{"formula": "HF adsorbed on the Mo (111) facet", "xc": "rev-vdW-DF2", "ΔZPE_ads [eV]": 0.01, "adsorbate net charge from Bader charge analysis [e]": -0.17, "Δφ on adsorption at 1.2 nm² per adsorbate [eV]": 0.11, "upper end of the adsorbate's harmonic vibrational spectrum [cm^-1]": 2787}
{"formula": "Ir(cod)Cp adsorbed on Ir(211)", "case": "cod: 1,5-cyclooctadiene", "xc": "rev-vdW-DF2", "ΔZPE_ads [eV]": -0.02, "adsorbate net charge from Bader charge analysis [e]": 0.35, "Δφ on adsorption at 1.82 nm² per adsorbate [eV]": -1.38, "upper end of the adsorbate's harmonic vibrational spectrum [cm^-1]": 3141}
{"formula": "Ti(CH3)Cl3* on TiSi2(131) (C54 phase, Si/Ti termination, cell with a < b < c)", "xc": "rev-vdW-DF2", "remark": "some starts fell apart, so it may be short-lived", "ΔZPE_ads [eV]": 0.05, "adsorbate net charge from Bader charge analysis [e]": -0.80, "Δφ on adsorption at 1.11 nm² per adsorbate [eV]": 0.54, "upper end of the adsorbate's harmonic vibrational spectrum [cm^-1]": 3022}
{"formula": "CH3C(CH2)CH3 adsorbed on the Ru (0001) facet", "xc": "rev-vdW-DF2", "ΔZPE_ads [eV]": -0.06, "adsorbate net charge from Bader charge analysis [e]": -0.28, "Δφ on adsorption at 1.02 nm² per adsorbate [eV]": -0.80, "upper end of the adsorbate's harmonic vibrational spectrum [cm^-1]": 2981}
{"formula": "CH2CCHCCH adsorbed on Ni/Si-terminated NiSi(010) (axes b < a < c)", "xc": "rev-vdW-DF2", "ΔZPE_ads [eV]": 0.1, "adsorbate net charge from Bader charge analysis [e]": -2.65, "Δφ on adsorption at 1.16 nm² per adsorbate [eV]": -0.49, "upper end of the adsorbate's harmonic vibrational spectrum [cm^-1]": 2982}
{"formula": "CH3C(NH)NH2 adsorbed on Al/Co-terminated CoAl(110)", "xc": "rev-vdW-DF2", "ΔZPE_ads [eV]": 0.07, "adsorbate net charge from Bader charge analysis [e]": -0.65, "Δφ on adsorption at 0.91 nm² per adsorbate [eV]": -1.27, "upper end of the adsorbate's harmonic vibrational spectrum [cm^-1]": 3365}
{"formula": "C2H4 adsorbed on the Rh (211) facet", "xc": "rev-vdW-DF2", "ΔZPE_ads [eV]": 0.03, "adsorbate net charge from Bader charge analysis [e]": -0.10, "Δφ on adsorption at 1.07 nm² per adsorbate [eV]": -0.39, "upper end of the adsorbate's harmonic vibrational spectrum [cm^-1]": 3093}
{"formula": "SiI3N(CH3)2 surface species on tetragonal MoSi2(110) with Mo and Si in the outermost layer", "xc": "rev-vdW-DF2", "ΔZPE_ads [eV]": 0, "adsorbate net charge from Bader charge analysis [e]": -0.58, "Δφ on adsorption at 1.25 nm² per adsorbate [eV]": -0.25, "upper end of the adsorbate's harmonic vibrational spectrum [cm^-1]": 3041}
{"formula": "atomic Cl adsorbed on Si-terminated TiSi(210) (axes b < c < a)", "xc": "rev-vdW-DF2", "ΔZPE_ads [eV]": 0.03, "adsorbate net charge from Bader charge analysis [e]": -0.58, "Δφ on adsorption at 0.97 nm² per adsorbate [eV]": 0.49, "upper end of the adsorbate's harmonic vibrational spectrum [cm^-1]": 296}
{"formula": "BH2N(C(CH3)(NCH(CH3)2))(CH(CH3)2) adsorbate on the (0001) face of cobalt", "xc": "rev-vdW-DF2", "ΔZPE_ads [eV]": -0.03, "adsorbate net charge from Bader charge analysis [e]": -0.36, "Δφ on adsorption at 1.33 nm² per adsorbate [eV]": -1.48, "upper end of the adsorbate's harmonic vibrational spectrum [cm^-1]": 3133}
{"formula": "C6H6(ads) on Al3Ti(110) with Al termination", "xc": "rev-vdW-DF2", "ΔZPE_ads [eV]": 0.02, "adsorbate net charge from Bader charge analysis [e]": -0.04, "Δφ on adsorption at 1.4 nm² per adsorbate [eV]": -0.30, "upper end of the adsorbate's harmonic vibrational spectrum [cm^-1]": 3098}
{"formula": "SiHF3(ads) on Mo3Si(110) with Si termination", "xc": "rev-vdW-DF2", "ΔZPE_ads [eV]": -0.03, "adsorbate net charge from Bader charge analysis [e]": -0.54, "Δφ on adsorption at 1.35 nm² per adsorbate [eV]": 0.52, "upper end of the adsorbate's harmonic vibrational spectrum [cm^-1]": 1654}
{"formula": "CH3CH(CH3)CH3 adsorbed at the Al-terminated γ-TiAl(110) surface", "xc": "rev-vdW-DF2", "ΔZPE_ads [eV]": 0.01, "adsorbate net charge from Bader charge analysis [e]": -0.08, "Δφ on adsorption at 1.37 nm² per adsorbate [eV]": -0.04, "upper end of the adsorbate's harmonic vibrational spectrum [cm^-1]": 2989}